| Formula | System | Method | ¹³C hyperfine A-tensor eigenvalue closest to zero [MHz] | A(¹³C) principal value (second largest in magnitude) [MHz] | Largest-magnitude principal component of the carbon-13 HFC tensor [MHz] | Core polarisation term of the ¹³C isotropic HFCC [MHz] |
|---|---|---|---|---|---|---|
| diamond (C) | Au on a lattice site (AuC), charge -1, spin 1, about C3v symmetry, nucleus: C with 4 C at 1.47 to 1.56 Å, 2.66 Å from the atom with the most spin, mean of 3 alike | HSE | -7.38 | -8.06 | -8.73 | 0.94 |
| 4H-SiC | Be-for-Si substitution (BeSi), 4H polytype, charge 0, spin 1, on the hexagonal site of Si, about Cs symmetry, nucleus: C with 4 Si at 1.89 to 1.91 Å, 3.01 Å from the atom with the most spin, mean of 2 alike | HSE | 1.19 | 1.40 | 12.0 | -4.02 |